First-principles data

formula & space group & method & C$_{abs}$/V of a small sphere in water (400–700 nm) [μm²/μm³] & C$_{abs}$/V of a small sphere in water (700–1350 nm) [μm²/μm³] \\
\hline
tetragonal Ti$_5$Ru$_3$ & P4/mmm & r2SCAN & 8.2 & 3.8 \\
VMnFeCo & F-43m & r2SCAN & 10 & 3.9 \\
tetragonal Ti$_2$Pd$_2$Zn & P4/mbm & r2SCAN & 17 & 4.0 \\
Y6PtAs2Se3 & C2/m & r2SCAN & 14 & 15 \\
tetragonal MgTiRh & P4/nmm & r2SCAN & 14 & 3.8 \\
MgNi3P2 & C2/m & r2SCAN & 18 & 5.3 \\
tetragonal Y$_4$Ga$_2$N & I4/mmm & r2SCAN & 19 & 4.8 \\
tetragonal Co$_3$GaAl$_2$ & P4/mmm & r2SCAN & 18 & 5.9 \\
rhombohedral Mg$_3$Ni$_8$Sn & R3m & r2SCAN & 23 & 4.3 \\
tetragonal Cu$_2$ZnInS$_4$ & I$\bar{4}$2m & r2SCAN & 3.1 & 19 \\
Ag8Zn3Ga2 & C2/m & r2SCAN & 15 & 3.2 \\
Ca2PdBi2 & C2/m & r2SCAN+rVV10 & 18 & 8.6 \\